Computed values

When TlHg$_3$Cd$_3$SnAs$_3$Se$_{12}$ (R3, #146) (temperature: 200) is calculated with r2SCAN+rVV10, the lattice thermal conductivity along c at 200 K by the Boltzmann equation in r2SCAN is 0.39 W/(m K).